Formula, Space group, Theory, Formation enthalpy [eV atom⁻¹]
CoCu7, #69, hybrid DFT (HSE06), 0.00